We ran r²SCAN shifted to the HSE06 gap on NaZnHf2F11 (sodium zinc hafnium fluoride) in C2/m and found that its lowest photon energy with direct absorption coefficient α_dir ≥ 1 μm⁻¹ is 9.22 eV, its calculated onset–gap separation (E_onset − E_gap) is 0.31 eV, its lowest photon energy with direct absorption coefficient α_dir ≥ 10 μm⁻¹ is 10.00 eV, its α at 589 nm (direct transitions only) is 0.00 per μm and its ideal solar cell efficiency for a 0.5 μm thick absorber with direct absorption only is 0.0 %. When C11H15ClN2O3S in P-1 is calculated with r²SCAN+rVV10 shifted to the HSE06 gap, the lowest photon energy with direct absorption coefficient α_dir ≥ 1 μm⁻¹ is 4.49 eV, the calculated onset–gap separation (E_onset − E_gap) is 0.02 eV, the lowest photon energy with direct absorption coefficient α_dir ≥ 10 μm⁻¹ is 4.49 eV, the α at 589 nm (direct transitions only) is 0.00 per μm and the ideal solar cell efficiency for a 0.5 μm thick absorber with direct absorption only is 0.0 %. We ran r²SCAN+rVV10 shifted to the HSE06 gap on Cs3Rb2TlBr6 (cesium rubidium thallium bromide) in C2/m and found that its lowest photon energy with direct absorption coefficient α_dir ≥ 1 μm⁻¹ is 4.77 eV, its calculated onset–gap separation (E_onset − E_gap) is 0.10 eV, its lowest photon energy with direct absorption coefficient α_dir ≥ 10 μm⁻¹ is 5.38 eV, its α at 589 nm (direct transitions only) is 0.00 per μm and its ideal solar cell efficiency for a 0.5 μm thick absorber with direct absorption only is 0.0 %. When Bi2(SeO3)2(SeO4) in C2/c is calculated with r²SCAN shifted to the HSE06 gap with spin–orbit coupling, the lowest photon energy with direct absorption coefficient α_dir ≥ 1 μm⁻¹ is 4.66 eV, the calculated onset–gap separation (E_onset − E_gap) is 0.12 eV, the lowest photon energy with direct absorption coefficient α_dir ≥ 10 μm⁻¹ is 4.77 eV, the α at 589 nm (direct transitions only) is 0.00 per μm and the ideal solar cell efficiency for a 0.5 μm thick absorber with direct absorption only is 0.0 %. When Zn3GaB6PO12 in R3m is calculated with r²SCAN shifted to the HSE06 gap, the lowest photon energy with direct absorption coefficient α_dir ≥ 1 μm⁻¹ is 5.78 eV, the calculated onset–gap separation (E_onset − E_gap) is 0.04 eV, the lowest photon energy with direct absorption coefficient α_dir ≥ 10 μm⁻¹ is 6.86 eV, the α at 589 nm (direct transitions only) is 0.00 per μm and the ideal solar cell efficiency for a 0.5 μm thick absorber with direct absorption only is 0.0 %. When Li(NH3)2Br in C2/c is calculated with r²SCAN+rVV10 shifted to the HSE06 gap, the lowest photon energy with direct absorption coefficient α_dir ≥ 1 μm⁻¹ is 5.63 eV, the calculated onset–gap separation (E_onset − E_gap) is 0.15 eV, the lowest photon energy with direct absorption coefficient α_dir ≥ 10 μm⁻¹ is 6.29 eV, the α at 589 nm (direct transitions only) is 0.00 per μm and the ideal solar cell efficiency for a 0.5 μm thick absorber with direct absorption only is 0.0 %. We ran r²SCAN+U+rVV10 shifted to the HSE06 gap on KSrCrBr6 (potassium strontium chromium bromide) in P-31c and found that its lowest photon energy with direct absorption coefficient α_dir ≥ 1 μm⁻¹ is 3.33 eV, its calculated onset–gap separation (E_onset − E_gap) is 0.07 eV, its lowest photon energy with direct absorption coefficient α_dir ≥ 10 μm⁻¹ is 3.72 eV, its α at 589 nm (direct transitions only) is 0.00 per μm and its ideal solar cell efficiency for a 0.5 μm thick absorber with direct absorption only is 2.1 %. We ran r²SCAN shifted to the HSE06 gap with spin–orbit coupling on TlAgB2Cl8 in R-3 and found that its lowest photon energy with direct absorption coefficient α_dir ≥ 1 μm⁻¹ is 5.45 eV, its calculated onset–gap separation (E_onset − E_gap) is 0.20 eV, its lowest photon energy with direct absorption coefficient α_dir ≥ 10 μm⁻¹ is 5.65 eV, its α at 589 nm (direct transitions only) is 0.00 per μm and its ideal solar cell efficiency for a 0.5 μm thick absorber with direct absorption only is 0.0 %. We ran r²SCAN shifted to the HSE06 gap on Cu2O(SeO4) in C2/m and found that its lowest photon energy with direct absorption coefficient α_dir ≥ 1 μm⁻¹ is 3.32 eV, its calculated onset–gap separation (E_onset − E_gap) is 0.00 eV, its lowest photon energy with direct absorption coefficient α_dir ≥ 10 μm⁻¹ is 3.37 eV, its α at 589 nm (direct transitions only) is 0.00 per μm and its ideal solar cell efficiency for a 0.5 μm thick absorber with direct absorption only is 2.2 %. We ran r²SCAN shifted to the HSE06 gap on Dy4B4O11F2 in C2/c (remark: 4f levels left out) and found that its lowest photon energy with direct absorption coefficient α_dir ≥ 1 μm⁻¹ is 7.45 eV, its calculated onset–gap separation (E_onset − E_gap) is 0.16 eV, its lowest photon energy with direct absorption coefficient α_dir ≥ 10 μm⁻¹ is 7.93 eV, its α at 589 nm (direct transitions only) is 0.00 per μm and its ideal solar cell efficiency for a 0.5 μm thick absorber with direct absorption only is 0.0 %. When CuGaCOCl4 in P-1 is calculated with r²SCAN+rVV10 shifted to the HSE06 gap, the lowest photon energy with direct absorption coefficient α_dir ≥ 1 μm⁻¹ is 5.16 eV, the calculated onset–gap separation (E_onset − E_gap) is 0.05 eV, the lowest photon energy with direct absorption coefficient α_dir ≥ 10 μm⁻¹ is 5.38 eV, the α at 589 nm (direct transitions only) is 0.00 per μm and the ideal solar cell efficiency for a 0.5 μm thick absorber with direct absorption only is 0.0 %. When Tl2PdF4 (thallium palladium fluoride) in C2/m is calculated with r²SCAN shifted to the HSE06 gap, the lowest photon energy with direct absorption coefficient α_dir ≥ 1 μm⁻¹ is 3.64 eV, the calculated onset–gap separation (E_onset − E_gap) is 0.28 eV, the lowest photon energy with direct absorption coefficient α_dir ≥ 10 μm⁻¹ is 4.04 eV, the α at 589 nm (direct transitions only) is 0.00 per μm and the ideal solar cell efficiency for a 0.5 μm thick absorber with direct absorption only is 0.7 %. We ran r²SCAN+rVV10 shifted to the HSE06 gap on K2NaCdBr5 (potassium sodium cadmium bromide) in Cmc21 and found that its lowest photon energy with direct absorption coefficient α_dir ≥ 1 μm⁻¹ is 4.06 eV, its calculated onset–gap separation (E_onset − E_gap) is 0.13 eV, its lowest photon energy with direct absorption coefficient α_dir ≥ 10 μm⁻¹ is 4.85 eV, its α at 589 nm (direct transitions only) is 0.00 per μm and its ideal solar cell efficiency for a 0.5 μm thick absorber with direct absorption only is 0.0 %. We ran r²SCAN shifted to the HSE06 gap on La2O2ICl in P4mm and found that its lowest photon energy with direct absorption coefficient α_dir ≥ 1 μm⁻¹ is 5.08 eV, its calculated onset–gap separation (E_onset − E_gap) is 0.21 eV, its lowest photon energy with direct absorption coefficient α_dir ≥ 10 μm⁻¹ is 5.58 eV, its α at 589 nm (direct transitions only) is 0.00 per μm and its ideal solar cell efficiency for a 0.5 μm thick absorber with direct absorption only is 0.0 %. We ran r²SCAN shifted to the HSE06 gap on KLiPO3F·H2O in P21/c and found that its lowest photon energy with direct absorption coefficient α_dir ≥ 1 μm⁻¹ is 7.98 eV, its calculated onset–gap separation (E_onset − E_gap) is 0.98 eV, its lowest photon energy with direct absorption coefficient α_dir ≥ 10 μm⁻¹ is 8.94 eV, its α at 589 nm (direct transitions only) is 0.00 per μm and its ideal solar cell efficiency for a 0.5 μm thick absorber with direct absorption only is 0.0 %. We ran r²SCAN+rVV10 shifted to the HSE06 gap on CmIBr2 in C2/m and found that its lowest photon energy with direct absorption coefficient α_dir ≥ 1 μm⁻¹ is 4.61 eV, its calculated onset–gap separation (E_onset − E_gap) is 0.42 eV, its lowest photon energy with direct absorption coefficient α_dir ≥ 10 μm⁻¹ is 4.77 eV, its α at 589 nm (direct transitions only) is 0.00 per μm and its ideal solar cell efficiency for a 0.5 μm thick absorber with direct absorption only is 0.0 %. We ran r²SCAN+U shifted to the HSE06 gap on CoAl2F9 (cobalt aluminum fluoride) in C2/m and found that its lowest photon energy with direct absorption coefficient α_dir ≥ 1 μm⁻¹ is 4.17 eV, its calculated onset–gap separation (E_onset − E_gap) is 0.21 eV, its lowest photon energy with direct absorption coefficient α_dir ≥ 10 μm⁻¹ is 4.69 eV, its α at 589 nm (direct transitions only) is 0.00 per μm and its ideal solar cell efficiency for a 0.5 μm thick absorber with direct absorption only is 0.0 %. When Ba2CuSi2O7 in P-421m is calculated with r²SCAN shifted to the HSE06 gap, the lowest photon energy with direct absorption coefficient α_dir ≥ 1 μm⁻¹ is 3.93 eV, the calculated onset–gap separation (E_onset − E_gap) is 0.02 eV, the lowest photon energy with direct absorption coefficient α_dir ≥ 10 μm⁻¹ is 3.95 eV, the α at 589 nm (direct transitions only) is 0.00 per μm and the ideal solar cell efficiency for a 0.5 μm thick absorber with direct absorption only is 0.1 %. We ran r²SCAN shifted to the HSE06 gap on KZnBe3F9 in P-6c2 and found that its lowest photon energy with direct absorption coefficient α_dir ≥ 1 μm⁻¹ is 9.75 eV, its calculated onset–gap separation (E_onset − E_gap) is 0.96 eV, its lowest photon energy with direct absorption coefficient α_dir ≥ 10 μm⁻¹ is 10.48 eV, its α at 589 nm (direct transitions only) is 0.00 per μm and its ideal solar cell efficiency for a 0.5 μm thick absorber with direct absorption only is 0.0 %. When Na2PbNpF8 in Pmmm is calculated with r²SCAN shifted to the HSE06 gap, the lowest photon energy with direct absorption coefficient α_dir ≥ 1 μm⁻¹ is 3.45 eV, the calculated onset–gap separation (E_onset − E_gap) is 0.20 eV, the lowest photon energy with direct absorption coefficient α_dir ≥ 10 μm⁻¹ is 7.20 eV, the α at 589 nm (direct transitions only) is 0.00 per μm and the ideal solar cell efficiency for a 0.5 μm thick absorber with direct absorption only is 1.0 %. When CH3CeO7S in P43 is calculated with r²SCAN+U shifted to the HSE06 gap, the lowest photon energy with direct absorption coefficient α_dir ≥ 1 μm⁻¹ is 5.39 eV, the calculated onset–gap separation (E_onset − E_gap) is 0.73 eV, the lowest photon energy with direct absorption coefficient α_dir ≥ 10 μm⁻¹ is 7.23 eV, the α at 589 nm (direct transitions only) is 0.00 per μm and the ideal solar cell efficiency for a 0.5 μm thick absorber with direct absorption only is 0.0 %. We ran r²SCAN+U shifted to the HSE06 gap on MgVP4O12 in C2/c and found that its lowest photon energy with direct absorption coefficient α_dir ≥ 1 μm⁻¹ is 4.77 eV, its calculated onset–gap separation (E_onset − E_gap) is 0.88 eV, its lowest photon energy with direct absorption coefficient α_dir ≥ 10 μm⁻¹ is 8.67 eV, its α at 589 nm (direct transitions only) is 0.00 per μm and its ideal solar cell efficiency for a 0.5 μm thick absorber with direct absorption only is 0.0 %. We ran r²SCAN shifted to the HSE06 gap on MgAl2O4 (magnesium aluminum oxide) in R3m and found that its lowest photon energy with direct absorption coefficient α_dir ≥ 1 μm⁻¹ is 6.70 eV, its calculated onset–gap separation (E_onset − E_gap) is 0.45 eV, its lowest photon energy with direct absorption coefficient α_dir ≥ 10 μm⁻¹ is 7.65 eV, its α at 589 nm (direct transitions only) is 0.00 per μm and its ideal solar cell efficiency for a 0.5 μm thick absorber with direct absorption only is 0.0 %. When C12H8Ca2O6 in P21/c is calculated with r²SCAN+rVV10 shifted to the HSE06 gap, the lowest photon energy with direct absorption coefficient α_dir ≥ 1 μm⁻¹ is 3.48 eV, the calculated onset–gap separation (E_onset − E_gap) is 0.02 eV, the lowest photon energy with direct absorption coefficient α_dir ≥ 10 μm⁻¹ is 3.50 eV, the α at 589 nm (direct transitions only) is 0.00 per μm and the ideal solar cell efficiency for a 0.5 μm thick absorber with direct absorption only is 1.3 %.